Within r2SCAN molecular dynamics, the recoil ejection of HfF from the surface of hydroxylated monoclinic HfO2(001), with 7.6 bridging OH per nm², then modified (added HF: 0.9 per nm²) (single-trajectory MD, 18.02 eV recoil of the whole HfF group along the outward surface normal, 6 Hf-O bonds to the surface, Hf 1.90 Å below the highest atom, 1.06 nm² cell, 0 K, departing fragment including ligands taken along by the kicked atoms and excluding any that broke off) (remark: may be off, as the trajectory didn't conserve energy well) is found to have a kinetic energy of the departing fragment along the surface normal at t = 115.82 fs of 4.64 eV, a kinetic energy of the departing fragment along the surface normal at t = 140.09 fs of 4.67 eV, a kinetic energy of the departing fragment along the surface normal at t = 163.88 fs of 4.00 eV, a kinetic energy of the departing fragment along the surface normal at t = 188.2 fs of 4.01 eV, a kinetic energy of the departing fragment along the surface normal at t = 215.06 fs of 3.34 eV and a kinetic energy of the departing fragment along the surface normal at t = 243.98 fs of 2.76 eV.